Bi2ClLaO4 (#123) (using the TmBi2O4Cl cell parameters) was studied in DFT-PBEsol, where its mean distance to the nearest neighbour equals 2.367 Å and its mean distance from the La site to its 8 nearest neighbours equals 2.439 Å.
Co2FeNPt (#123) ((001) biaxial strain, ε∥ = +2%, ε⊥ = 0) was studied in DFT-PBEsol, where its mean distance to the nearest neighbour equals 2.065 Å, its shortest distance from Fe to its first shell of neighbours equals 1.910 Å and its longest distance from Fe to its first shell of neighbours equals 1.910 Å.
Within DFT (r2SCAN), HfIr5Al4 (P4/mmm) (+2.25% uniaxial strain along [001], other dimensions held) is found to have a mean distance to the nearest neighbour of 2.630 Å, a shortest distance from Hf to its first shell of neighbours of 2.870 Å and a longest distance from Hf to its first shell of neighbours of 2.975 Å.
Ga2Lu9Zn (#65) (using the Y9ZnGa2 cell parameters) was studied in DFT-PBEsol, where its mean distance to the nearest neighbour equals 3.167 Å and its mean distance from the Lu site to its first shell of neighbours equals 3.345 Å.
Lu3As2Se (P-3m1) (on the lattice of Sc3As2Se) was studied in DFT (r2SCAN), where its mean distance to the nearest neighbour equals 2.718 Å and its mean distance from the Lu site to its 6 nearest neighbours equals 2.742 Å.
Within hybrid DFT (HSE06), Br6CaGe (#225) (using the SrGeBr6 cell parameters) is found to have a mean distance to the nearest neighbour of 2.567 Å and a mean distance from the Ca site to its 6 nearest neighbours of 3.014 Å.
Within DFT (r2SCAN), B1 tantalum monocarbide ((111) biaxial strain, ε∥ = -3.6%, ε⊥ = 0) is found to have a mean distance to the nearest neighbour of 2.178 Å, a shortest distance from Ta to its first shell of neighbours of 2.178 Å and a longest distance from Ta to its first shell of neighbours of 2.178 Å.
CaCu (#194) (using the SrCu cell parameters) was studied in DFT-PBEsol, where its mean distance to the nearest neighbour equals 2.754 Å and its mean distance from the Ca site to its 6 nearest neighbours equals 3.054 Å.
Within DFT (r2SCAN), Co2Ir3Mo (#187) (using the MoCu3Co2 cell parameters) is found to have a mean distance to the nearest neighbour of 2.562 Å and a mean distance from the Ir site to its 12 nearest neighbours of 2.591 Å.
Within DFT (r2SCAN), Al2OTi6 (#225) (using the Ti6In2O cell parameters) is found to have a mean distance to the nearest neighbour of 2.339 Å and a mean distance from the Al site to its 12 nearest neighbours of 2.950 Å.
Se8Sn3V (#164) ((0001) biaxial strain, ε∥ = -2.25%, ε⊥ = 0) was studied in rev-vdW-DF2, where its mean distance to the nearest neighbour equals 2.664 Å, its shortest distance from Sn to its first shell of neighbours equals 2.700 Å and its longest distance from Sn to its first shell of neighbours equals 2.701 Å.
Within DFT (r2SCAN), CdSc2Zr (#123) ((001) biaxial strain, ε∥ = +2.25%, ε⊥ = 0) is found to have a mean distance to the nearest neighbour of 3.159 Å, a shortest distance from Zr to its first shell of neighbours of 3.233 Å and a longest distance from Zr to its first shell of neighbours of 3.372 Å.
Within DFT (r2SCAN), Ge3Ti (#63) (using the ScGe3 cell parameters) is found to have a mean distance to the nearest neighbour of 2.624 Å and a mean distance from the Ti site to its 10 nearest neighbours of 2.893 Å.
Within DFT (r2SCAN), BaAg2SbSi (I4mm) (on the lattice of BaAg2GeSi) is found to have a mean distance to the nearest neighbour of 2.722 Å and a mean distance from the Sb site to its 5 nearest neighbours of 2.755 Å.
LiCdSeH (R-3m) (on the lattice of LiZnSeH) was studied in hybrid DFT (HSE06), where its mean distance to the nearest neighbour equals 2.150 Å and its mean distance from the Cd site to its first shell of neighbours equals 1.757 Å.
Within DFT-PBEsol, CdPbSSe (#8) (using the PbHgSSe cell parameters) is found to have a mean distance to the nearest neighbour of 2.677 Å and a mean distance from the Cd site to its first shell of neighbours of 2.726 Å.